With r2SCAN meta-GGA, we obtain for Y2Pd4InGa3 intermetallic in P-4m2, no. 115 a number of electrons in occupied 5p states per In atom of 2.2, a normalized first moment of the occupied In 5p projected density of states about E_F of -3.37 eV, a number of electrons in occupied 4s states per Ga atom of 1.2, a normalized first moment of the occupied Ga 4s projected density of states about E_F of -6.79 eV, a number of electrons in occupied 4p states per Ga atom of 2.3 and a normalized first moment of the occupied Ga 4p projected density of states about E_F of -2.98 eV.
Calculations on La2Pd4AuAl3 in P-4m2 with r2SCAN meta-GGA yield a number of electrons in occupied 5d states per Au atom of 9.6, a normalized first moment of the occupied Au 5d projected density of states about E_F of -4.76 eV, a number of electrons in occupied 3p states per Al atom of 2.0 and a normalized first moment of the occupied Al 3p projected density of states about E_F of -2.73 eV.
With r2SCAN meta-GGA, we obtain for La2Ag4In5 in Immm a number of electrons in occupied 5d states per La atom of 2.2, a normalized first moment of the occupied La 5d projected density of states about E_F of -2.08 eV, a number of electrons in occupied 4f states per La atom of 0.1, a normalized first moment of the occupied La 4f projected density of states about E_F of -1.56 eV, a number of electrons in occupied 4d states per Ag atom of 9.7 and a normalized first moment of the occupied Ag 4d projected density of states about E_F of -5.27 eV.
With r2SCAN+rVV10, we obtain for Ba3PBr2 in Fddd a number of electrons in occupied 5p states per Ba atom of 5.9, a normalized first moment of the occupied Ba 5p projected density of states about E_F of -14.75 eV, a number of electrons in occupied 3p states per P atom of 5.0, a normalized first moment of the occupied P 3p projected density of states about E_F of -2.30 eV, a number of electrons in occupied 4p states per Br atom of 5.8 and a normalized first moment of the occupied Br 4p projected density of states about E_F of -6.20 eV.
Calculations on CaPdGeO5 in C2/c, no. 15 with r2SCAN meta-GGA yield a number of electrons in occupied 4d states per Pd atom of 7.8, a palladium 4d band centre (filled states only, valence band top at zero) of -4.37 eV, a number of electrons in occupied 4s states per Ge atom of 0.5, a germanium 4s band centre (filled states only, valence band top at zero) of -8.48 eV, a number of electrons in occupied 4p states per Ge atom of 1.0 and a germanium 4p band centre (filled states only, valence band top at zero) of -5.42 eV.
Calculations on Na7O2Br3 in I4/mmm, no. 139 with r2SCAN meta-GGA yield a number of electrons in occupied 2p states per O atom of 5.4, an oxygen 2p band centre (filled states only, valence band top at zero) of -0.27 eV, a number of electrons in occupied 4p states per Br atom of 5.7 and a bromine 4p band centre (filled states only, valence band top at zero) of -3.13 eV.
With r2SCAN meta-GGA, we obtain for La2Fe25P12 (lanthanum iron phosphide) in Pbam, no. 55 a number of electrons in occupied 5d states per La atom of 2.4, a normalized first moment of the occupied La 5d projected density of states about E_F of -3.25 eV, a number of electrons in occupied 4f states per La atom of 0.2, a normalized first moment of the occupied La 4f projected density of states about E_F of -1.92 eV, a number of electrons in occupied 3d states per Fe atom of 6.8 and a normalized first moment of the occupied Fe 3d projected density of states about E_F of -2.69 eV.
Calculations on Li2MoO3(TeO3) in P21/c, no. 14 with r2SCAN meta-GGA yield a number of electrons in occupied 4d states per Mo atom of 3.4, a molybdenum 4d band centre (filled states only, valence band top at zero) of -4.20 eV, a number of electrons in occupied 5s states per Te atom of 1.4, a tellurium 5s band centre (filled states only, valence band top at zero) of -7.87 eV, a number of electrons in occupied 5p states per Te atom of 1.9 and a tellurium 5p band centre (filled states only, valence band top at zero) of -3.94 eV.